{"formula": "NaAuF4", "sg": "I4/mcm", "case": "+2% biaxial strain in the (110) plane", "xc": "PBE+D3(BJ)", "remark": "doubtful", "conduction-band effective mass [m₀]": 2.80}
{"formula": "HfTi3O8", "sg": "C222", "xc": "DFT-PBE", "conduction-band effective mass [m₀]": 0.66}